First-principles data

With PBE, we obtain for huntite-type YGa₃B₄O₁₂ (R32) a length of lattice vector a of 9.550 Å, a unit-cell parameter c of 7.548 Å, a crystallographic density Dx of 4.456 g/cc and a ⟨dNN⟩ of 1.519 Å.